Computed values

We ran v2-sregTM on the (100) facet of ZrTiSn (P4/nmm) (9.9-Å-thick slab) and found that its calculated VBM–CBM gap is 0.00 eV.
We ran DFT-HSE06 on a (110) slab of SrLaAgIn (t ≈ 8 Å, outermost In atoms replaced with Ga) and found that its E_vac − EF is 2.97 eV.